Calculated properties

crystal & symmetry & case & functional & remark & result \\
\hline
orthorhombic ZrSi2 (zirconium disilicide) & Cmcm & B_Si center, Si site, Wyckoff 4c, nearest neighbor Si, d_NN = 2.39 Å & GGA-PBEsol & not checked against measurements & defect formation energy relative to the lowest-energy B site at the Zr-rich limit where a native defect becomes spontaneous 0.00 eV; defect formation energy relative to the lowest-energy B site at the Si-rich limit where a native defect becomes spontaneous 0.00 eV; formation energy relative to the most stable B site, at the midpoint of the chemical potential range 0.00 eV \\
orthorhombic TiSi (titanium monosilicide) & Pnma & B_i center & GGA-PBEsol & not checked against measurements & defect formation energy relative to the lowest-energy B site at the Ti-rich limit where a native defect becomes spontaneous 2.91 eV; defect formation energy relative to the lowest-energy B site at the Si-rich limit where a native defect becomes spontaneous 0.24 eV; formation energy relative to the most stable B site, at the midpoint of the chemical potential range 1.25 eV \\
TiSi2 & Cmcm & B on Si's site, the 4c Si site whose nearest neighbor is Si at 2.51 Å & RPBE & not checked against measurements & defect formation energy relative to the lowest-energy B site at the Ti-rich limit where a native defect becomes spontaneous 0.76 eV; defect formation energy relative to the lowest-energy B site at the Si-rich limit where a native defect becomes spontaneous 0.76 eV; formation energy relative to the most stable B site, at the midpoint of the chemical potential range 0.76 eV \\
tetragonal MoSi2 (molybdenum disilicide) & I4/mmm & substitutional B (B_Mo) in the off-centre configuration & RPBE & not checked against measurements & defect formation energy relative to the lowest-energy B site at the Mo-rich limit where a native defect becomes spontaneous 7.39 eV; defect formation energy relative to the lowest-energy B site at the Si-rich limit where a native defect becomes spontaneous 0.02 eV; formation energy relative to the most stable B site, at the midpoint of the chemical potential range 3.38 eV \\
CuAl2 & I4/mcm & B on Cu's site & RPBE & not checked against measurements & defect formation energy relative to the lowest-energy B site at the Cu-rich limit where a native defect becomes spontaneous 0.72 eV; defect formation energy relative to the lowest-energy B site at the Al-rich limit where a native defect becomes spontaneous 0.00 eV; formation energy relative to the most stable B site, at the midpoint of the chemical potential range 0.35 eV \\